| crystal | space group | case | functional | remark | result |
|---|---|---|---|---|---|
| Y$_{2}$Fe$_{3}$Al | P6$_{3}$/mmc, No. 194 | - | PBEsol | - | N(E) within ~0.4 eV of E$_{F}$ 0.989 states/eV per atom; spin polarisation in the vicinity of the Fermi level -28.59 %; modulus of rigidity (Hill average) 45.26 GPa; E$_{VRH}$ 119.4 GPa; c$_{11}$ 182.7 GPa; c$_{12}$ 76.84 GPa |
| Y$_{10}$Ga$_{3}$As$_{3}$ | P-62m, No. 189 | $\mathrm{Hf_{Y}}$ (8-fold site), 10% Hf-doped | PBEsol | - | N(E) within ~0.4 eV of E$_{F}$ 0.803 states/eV per atom |
| Ni$_{2}$AuAgPb$_{4}$ | P2/m, No. 10 | - | PBEsol | - | N(E) within ~0.4 eV of E$_{F}$ 0.568 states/eV per atom |
| La$_{4}$CuO$_{7}$ | C2/m, No. 12 | - | PBEsol | - | N(E) within ~0.4 eV of E$_{F}$ 0.061 states/eV per atom |
| TaSn$_{4}$S$_{7}$Se$_{3}$ | P3m1, No. 156 | - | HSE06+D3(BJ) | - | N(E) within ~0.4 eV of E$_{F}$ 0.140 states/eV per atom |
| Li$_{2}$CuAs | P-3m1, No. 164 | - | PBEsol | - | N(E) within ~0.4 eV of E$_{F}$ 0.080 states/eV per atom |
| TaMoS$_{3}$Te | Pm, No. 6 | - | optB88-vdW | - | N(E) within ~0.4 eV of E$_{F}$ 0.359 states/eV per atom |
| Y2Ni4AlGe3 | P-4m2 | - | HSE06 | - | N(E) within ~0.4 eV of E$_{F}$ 0.431 states/eV per atom |
| TaNi$_{6}$Cu$_{5}$ | P2/m, No. 10 | $\mathrm{Ta_{Cu}}^{×}$ (next to 3 Cu, 8 Ni and 1 Ta), 24 atoms/cell | N12 | - | N(E) within ~0.4 eV of E$_{F}$ 0.516 states/eV per atom |
| Cd$_{4}$Sn$_{4}$SeS$_{5}$Te$_{2}$ | I4mm, No. 107 | - | r2SCAN | - | N(E) within ~0.4 eV of E$_{F}$ 0.126 states/eV per atom |
| Ti$_{6}$AlAs$_{2}$ | P31m, No. 157 | - | r2SCAN-L | - | N(E) within ~0.4 eV of E$_{F}$ 0.608 states/eV per atom |
| V$_{6}$RhSi | Pm-3, No. 200 | $\mathrm{Sn_{Si}}$, 1 in every 4 substituted | HISS | - | N(E) within ~0.4 eV of E$_{F}$ 0.657 states/eV per atom |
| hexagonal Laves phase YbOs$_{2}$ | - | $\mathrm{Ca_{Yb}}$, 1 in every 12 substituted | r2SCAN | - | N(E) within ~0.4 eV of E$_{F}$ 2.795 states/eV per atom |
| Hf$_{2}$TaS$_{4}$Te$_{2}$ | P3m1, No. 156 | $\mathrm{Se_{Te}}$ (next to 3 Ta), 1 in every 8 substituted | r2SCAN | - | N(E) within ~0.4 eV of E$_{F}$ 0.335 states/eV per atom |
| Ca$_{2}$Cu$_{4}$Si$_{3}$P | P4mm, No. 99 | $\mathrm{Si_{P}}^{×}$, 40 atoms/cell | HSE06 | - | N(E) within ~0.4 eV of E$_{F}$ 0.215 states/eV per atom |
| MgCu$_{5}$ | P6/mmm, No. 191 | $\mathrm{V_{Cu}}^{×}$ (12-fold site), 36 atoms/cell | LDA | - | N(E) within ~0.4 eV of E$_{F}$ 0.324 states/eV per atom |
| Ba$_{2}$Pt$_{3}$PdGa$_{4}$ | C222, No. 21 | $\mathrm{Pb_{Ga}}$ (site 2 of 3), 1 in every 12 substituted | r2SCAN | - | N(E) within ~0.4 eV of E$_{F}$ 0.488 states/eV per atom |
| Ti$_{3}$AuC | Pm-3m, No. 221 | - | HSE06 | - | N(E) within ~0.4 eV of E$_{F}$ 0.311 states/eV per atom |
| Ba3Ca | Fm-3m | neutral Ca interstitial, 32-atom cell | HSE06 | - | N(E) within ~0.4 eV of E$_{F}$ 1.239 states/eV per atom |
| VZn7 | Fm-3m | neutral Zn vacancy (next to 2 V and 10 Zn), 32-atom cell | PBEsol | - | N(E) within ~0.4 eV of E$_{F}$ 0.519 states/eV per atom; spin polarisation in the vicinity of the Fermi level -3.87 % |
| TaSi2C3 | Cm | Sc substituting for Ta (site 2 of 2), 1 in 6 | r2SCAN+SOC | - | N(E) within ~0.4 eV of E$_{F}$ 0.196 states/eV per atom |
| Zr$_{2}$O | P4$_{2}$/mnm, No. 136 | - | HSE06 | - | N(E) within ~0.4 eV of E$_{F}$ 0.391 states/eV per atom |
| CaPt4Ag | F-43m | - | r2SCAN+SOC | doubtful | N(E) within ~0.4 eV of E$_{F}$ 0.495 states/eV per atom |
| Hg$_{2}$PoTe | P4/mmm, No. 123 | - | OFR2 | - | N(E) within ~0.4 eV of E$_{F}$ 0.534 states/eV per atom; energy of mixing ΔE$_{mix}$ (reference states: HgPo and HgTe, both in space group Fm-3m) 5.326 meV atom⁻¹ |